Simulation summary

We ran DFT (r2SCAN) on monoclinic CuIrMo (P2/m) and found that its density is 13.93 g/cm³, its energy above competing phases is 115 meV/atom, its cohesive energy is 5.66 eV/atom and its states at Fermi level is 0.53 per eV per atom. When SrNiF6 (R-3m) is calculated with r²SCAN+U, the density is 4.48 g/cm³. When monoclinic Cs3TeI (P2_1/m) is calculated with r²SCAN+rVV10, the density is 3.89 g/cm³, the energy above competing phases is 59 meV/atom and the cohesive energy is 2.67 eV/atom. When SrAl2S4 (I-4) is calculated with DFT (r2SCAN), the density is 2.63 g/cm³, the energy above competing phases is 61 meV/atom and the cohesive energy is 4.61 eV/atom. When trigonal ScNa2O2F (P-3m1) is calculated with DFT (r2SCAN), the density is 3.35 g/cm³, the energy above competing phases is 2 meV/atom and the cohesive energy is 5.18 eV/atom. When SrNH (Pnma) is calculated with r²SCAN+rVV10, the density is 4.11 g/cm³ and the cohesive energy is 3.87 eV/atom. We ran DFT (r2SCAN) on rhombohedral Rh3Te8 (R-3) and found that its density is 8.02 g/cm³, its energy above competing phases is -10 meV/atom, its cohesive energy is 3.53 eV/atom and its states at Fermi level is 0.30 per eV per atom. When tetragonal Pt2RbGe2 (I4/mmm) is calculated with DFT (PBE), the density is 8.27 g/cm³, the energy above competing phases is -11 meV/atom, the cohesive energy is 4.29 eV/atom and the states at Fermi level is 0.56 per eV per atom. We ran DFT (r2SCAN) on cubic OsMn (Pm-3m) and found that its density is 15.13 g/cm³, its cohesive energy is 5.73 eV/atom and its states at Fermi level is 0.431 per eV per atom. When tetragonal ScLiO2 (I4_1/amd) is calculated with DFT (r2SCAN), the density is 3.44 g/cm³ and the cohesive energy is 6.07 eV/atom. When NiRh2Te4 (C2/m) is calculated with DFT (r2SCAN), the density is 8.48 g/cm³, the energy above competing phases is 55 meV/atom, the cohesive energy is 3.88 eV/atom and the states at Fermi level is 0.31 per eV per atom. When rhombohedral UCaO4 is calculated with DFT (r2SCAN), the density is 7.44 g/cm³, the energy above competing phases is -127 meV/atom and the cohesive energy is 6.63 eV/atom. Measurements on it find a density of 7.45 g/cm³. We ran DFT (r2SCAN) on orthorhombic Tl5La3 (Cmcm) and found that its density is 9.90 g/cm³, its energy above competing phases is -42 meV/atom, its cohesive energy is 3.32 eV/atom and its states at Fermi level is 0.60 per eV per atom. When LiCuTe (P63mc) is calculated with r²SCAN+rVV10, the density is 5.92 g/cm³ and the cohesive energy is 3.34 eV/atom. When tetragonal BeN2H4 (I-42d) is calculated with DFT (r2SCAN), the density is 1.37 g/cm³ and the cohesive energy is 3.85 eV/atom. We ran r²SCAN+rVV10 on hexagonal CuBaSb (P6_3/mmc) and found that its density is 6.22 g/cm³, its energy above competing phases is -22 meV/atom, its cohesive energy is 3.89 eV/atom and its states at Fermi level is 0.06 per eV per atom. We ran r²SCAN+rVV10 on triclinic TcLi3O5 (P1) and found that its density is 3.72 g/cm³ and its cohesive energy is 4.73 eV/atom. When orthorhombic Rh3La2 (Cmce) is calculated with r²SCAN+rVV10, the density is 9.30 g/cm³, the cohesive energy is 5.85 eV/atom and the states at Fermi level is 0.883 per eV per atom. We ran r²SCAN+rVV10 on triclinic Re3Se4Cl (P-1) and found that its density is 8.49 g/cm³, its energy above competing phases is -35 meV/atom and its cohesive energy is 5.09 eV/atom. We ran DFT (r2SCAN) on rhombohedral Cu3Rh5 (R-3m) and found that its density is 11.24 g/cm³, its cohesive energy is 4.81 eV/atom and its states at Fermi level is 0.888 per eV per atom. We ran DFT (PBE) on PtIn (P6/mmm) and found that its density is 12.17 g/cm³, its cohesive energy is 4.42 eV/atom and its states at Fermi level is 0.28 per eV per atom. We ran DFT (r2SCAN) on trigonal WIrBiO6 (P312) and found that its density is 9.56 g/cm³ and its cohesive energy is 5.36 eV/atom. We ran DFT (r2SCAN) on sulvanite NbCu3Se4 and found that its density is 5.48 g/cm³, its energy above competing phases is -94 meV/atom and its cohesive energy is 4.14 eV/atom. When CsNbB2O6 (Pmn21) is calculated with r²SCAN+rVV10, the density is 3.94 g/cm³, the energy above competing phases is -12 meV/atom and the cohesive energy is 6.47 eV/atom. When LiMgAlF6 (P312) is calculated with DFT (r2SCAN), the density is 3.06 g/cm³, the energy above competing phases is 51 meV/atom and the cohesive energy is 5.02 eV/atom. We ran DFT (r2SCAN) on triclinic V2Mg2O7 and found that its density is 3.29 g/cm³, its energy above competing phases is 9 meV/atom and its cohesive energy is 5.74 eV/atom. In the lab, it shows a density of 3.1 g/cm³ (triclinic). We ran r²SCAN+rVV10 on trigonal ThGeI6 (P-31c) and found that its density is 5.22 g/cm³, its energy above competing phases is 5 meV/atom and its cohesive energy is 3.38 eV/atom. We ran DFT (r2SCAN) on tetragonal ZnCu2Ni (P4/mmm) and found that its density is 9.06 g/cm³, its energy above competing phases is 6 meV/atom, its cohesive energy is 3.60 eV/atom and its states at Fermi level is 0.25 per eV per atom. When chalcopyrite GaCuS2 is calculated with DFT (r2SCAN), the density is 4.41 g/cm³, the energy above competing phases is -79 meV/atom and the cohesive energy is 3.87 eV/atom. Experimentally, it has a density of 4.45 g/cm³ (single crystal). We ran DFT (r2SCAN) on CaCu5-type Cu5La and found that its density is 8.14 g/cm³, its energy above competing phases is -17 meV/atom, its cohesive energy is 4.04 eV/atom and its states at Fermi level is 0.63 per eV per atom. We ran DFT (r2SCAN) on tetragonal In2Pd8Po (P4/mmm) and found that its density is 11.22 g/cm³, its energy above competing phases is 12 meV/atom, its cohesive energy is 4.03 eV/atom and its states at Fermi level is 0.28 per eV per atom. When monoclinic LiSi11BO24 (C2) is calculated with DFT (r2SCAN), the density is 2.65 g/cm³, the energy above competing phases is 23 meV/atom and the cohesive energy is 6.39 eV/atom.